DFT results

Compound & Symmetry & System & Theory & Density of states within about 0.2 eV of the Fermi level [states/eV per atom] \\
\hline
SrPdF5 & Immm & on the lattice of CaPdF5 & r²SCAN & 0.080 \\